First-principles data

formula; case; functional; alloy formation energy referenced to the corresponding As2Sb2SeTe5 and As2Sb2SeS5 sheets [meV atom⁻¹]
As2Sb2SeTeS4; sheet; GGA-PBEsol; 33.06